Simulation summary

SrY$_{4}$In$_{5}$ [P4/mmm, No. 123] by PBEsol → lowest zone-centre optic mode frequency (negative when imaginary) 43.55 cm⁻¹
Sc$_{2}$ZrPd$_{3}$ [P4/mmm, No. 123] by PET-OMAD-S (machine-learned potential) → lowest zone-centre optic mode frequency (negative when imaginary) 69.24 cm⁻¹
Ag2CdSiS4 [I-42m] by PBEsol → lowest zone-centre optic mode frequency (negative when imaginary) 36.93 cm⁻¹
chromium diarsenide [Cmc2$_{1}$, No. 36] by PBEsol → lowest zone-centre optic mode frequency (negative when imaginary) 131.3 cm⁻¹
LaYAu$_{4}$ [P4/mmm, No. 123] by MACE-MPA-0 (machine-learned potential) → lowest zone-centre optic mode frequency (negative when imaginary) 27.32 cm⁻¹
CoPt$_{4}$Ni$_{4}$ [I4/mmm, No. 139] by PBEsol → lowest zone-centre optic mode frequency (negative when imaginary) 80.36 cm⁻¹
MgCo$_{4}$Ga$_{3}$ [R-3m, No. 166] by PET-OMat-S (machine-learned potential) → lowest zone-centre optic mode frequency (negative when imaginary) 125.2 cm⁻¹
GaAlNP [P3m1] by PBEsol → lowest zone-centre optic mode frequency (negative when imaginary) 109.2 cm⁻¹
Ag$_{5}$In$_{2}$Sn$_{2}$ [P-1, No. 2] by SevenNet-l3i5 (machine-learned potential) (remark: doubtful: it relaxed to a cell whose proportions differ from the given one's by over 8%) → lowest zone-centre optic mode frequency (negative when imaginary) 14.91 cm⁻¹
Mn$_{2}$Fe$_{5}$Co [R3m, No. 160] by PBEsol → lowest zone-centre optic mode frequency (negative when imaginary) 82.22 cm⁻¹
MgY$_{2}$GeO$_{6}$ [R-3, No. 148] by SevenNet-0 (machine-learned potential) → lowest zone-centre optic mode frequency (negative when imaginary) 99.56 cm⁻¹
LaH2Cl [R-3m] by rVV10 → lowest zone-centre optic mode frequency (negative when imaginary) 49.51 cm⁻¹